First-principles data

Task: estimate the DFT (r2SCAN) result for Ti₂NiGa [P4/mmm].
Answer: reflectance (450 nm) 52 %, reflectance (550 nm) 51 %, reflectance (633 nm) 50 % and reflectance (650 nm) 50 %

Q: What does DFT (r2SCAN) give for Zr₂VAgN [P4/mmm]?
A: The reflectance (450 nm) is 52 %, the reflectance (550 nm) is 55 %, the reflectance (633 nm) is 51 % and the reflectance (650 nm) is 51 %.

Task: estimate the DFT (r2SCAN) result for SrCuGa₃ [Cmcm].
Answer: reflectance (450 nm) 51 %, reflectance (550 nm) 56 %, reflectance (633 nm) 64 % and reflectance (650 nm) 65 %

Q: What does DFT (r2SCAN) give for Y₃Al₄ [Immm]?
A: The reflectance (450 nm) is 45 %, the reflectance (550 nm) is 48 %, the reflectance (633 nm) is 52 % and the reflectance (650 nm) is 53 %.

Q: What does DFT (r2SCAN) give for Al₅Si [Cm]?
A: The reflectance (450 nm) is 93 %, the reflectance (550 nm) is 93 %, the reflectance (633 nm) is 93 % and the reflectance (650 nm) is 93 %.

Q: What does DFT (r2SCAN) give for WPdPt6 [P4/mmm]?
A: The reflectance (450 nm) is 69 %, the reflectance (550 nm) is 69 %, the reflectance (633 nm) is 72 % and the reflectance (650 nm) is 73 %.

Q: What does DFT (r2SCAN) give for ScNiIn [P-62m]?
A: The reflectance (450 nm) is 51 %, the reflectance (550 nm) is 54 %, the reflectance (633 nm) is 56 % and the reflectance (650 nm) is 55 %.

Task: estimate the DFT (r2SCAN) result for Mg₃CoRh₂Sn₃ [P-62m].
Answer: reflectance (450 nm) 42 %, reflectance (550 nm) 47 %, reflectance (633 nm) 59 % and reflectance (650 nm) 60 %

Q: What does DFT (r2SCAN) give for SrZnSi [P-6m2]?
A: The reflectance (450 nm) is 26 %, the reflectance (550 nm) is 50 %, the reflectance (633 nm) is 51 % and the reflectance (650 nm) is 51 %.

Q: What does DFT (r2SCAN) give for TaFe₂Al₅ [I4/mmm]?
A: The reflectance (450 nm) is 50 %, the reflectance (550 nm) is 52 %, the reflectance (633 nm) is 53 % and the reflectance (650 nm) is 52 %.

Q: What does r2SCAN+rVV10 give for La₈GeP₃Te₄ [R-3m]?
A: The reflectance (450 nm) is 31 %, the reflectance (550 nm) is 28 %, the reflectance (633 nm) is 22 % and the reflectance (650 nm) is 22 %.

Q: What does DFT (r2SCAN) give for Sr2Pt4Al3Ge [P-4m2]?
A: The reflectance (450 nm) is 56 %, the reflectance (550 nm) is 66 %, the reflectance (633 nm) is 64 % and the reflectance (650 nm) is 63 %.

Task: estimate the DFT (r2SCAN) result for YAuGa3 [I4mm].
Answer: reflectance (450 nm) 58 %, reflectance (550 nm) 62 %, reflectance (633 nm) 63 % and reflectance (650 nm) 63 %

Q: What does DFT (r2SCAN) give for Zr₂O [P-31m]?
A: The reflectance (450 nm) is 47 %, the reflectance (550 nm) is 49 %, the reflectance (633 nm) is 49 % and the reflectance (650 nm) is 49 %.

Q: What does DFT (r2SCAN) give for MgGa₂Sn [P4/mmm]?
A: The reflectance (450 nm) is 83 %, the reflectance (550 nm) is 85 %, the reflectance (633 nm) is 87 % and the reflectance (650 nm) is 87 %.

Task: estimate the DFT (r2SCAN) result for YRh₂Zn₄ [P4₂/mnm].
Answer: reflectance (450 nm) 58 %, reflectance (550 nm) 60 %, reflectance (633 nm) 62 % and reflectance (650 nm) 62 %